{"compound": "pair of bare Pt(111) and, as its reference, amorphous SiO₂ with 4.1 OH/nm²", "system": "initial uptake of tricarbonyl(1,3-cyclohexadiene)ruthenium with no inhibitor, precursor at 10 Pa", "method": "transition-state theory on optB88-vdW//r2SCAN+rVV10 (no better than guessing on published processes)", "remark": "r2SCAN+rVV10 missed its lab check on sticking probabilities; first steps on ideal surfaces, not a film's selectivity; one patch of a glass that a learned potential made; the limits are for a further step that takes 1 s or no time; the slab has a lower form; this approach missed its lab check on selectivity; uptake on Pt(111) may be too high; uptake on SiO2 may be too low", "lower limit of log10 r_uptake(Pt(111)) − log10 r_uptake(SiO₂) at 150 °C": 1.5, "lower limit of log10 r_uptake(Pt(111)) − log10 r_uptake(SiO₂) at 250 °C": 2.3, "lower limit of log10 r_uptake(Pt(111)) − log10 r_uptake(SiO₂) at 350 °C": 2.8, "log10(uptake rate on Pt(111) / uptake rate on SiO₂) at 150 °C, upper limit": 10.0, "log10(uptake rate on Pt(111) / uptake rate on SiO₂) at 250 °C, upper limit": 10.7, "log10(uptake rate on Pt(111) / uptake rate on SiO₂) at 350 °C, upper limit": 9.7}